First-principles data

r2SCAN+rVV10 predicts that a ferroelectric Pca2_1 Hf₀.₅Zr₀.₅O₂(001) film sandwiched between Ti-terminated TiN(111) electrodes under short-circuit conditions (8 cation planes thick, ordered alloy, rock-salt TiN strained to fit the film, abrupt single-domain model, polarization counted from cubic fluorite, with Al in place of the metal of the electrode's first plane at its top interface, polarized toward the top interface, at the interface that the polarization points toward) (remark: not checked against measurements; the film became distorted at an interface; the film reconstructed here) has an areal number density of film O to electrode Al contacts of 12.6 per nm², a smallest interatomic separation between film-side O and electrode-side Al of 1.76 angstrom, an average O(film)–Al(electrode) contact distance of 1.89 angstrom, an areal number density of film Hf to electrode Al contacts of 8.8 per nm², a smallest interatomic separation between film-side Hf and electrode-side Al of 2.77 angstrom and an average Hf(film)–Al(electrode) contact distance of 3.13 angstrom.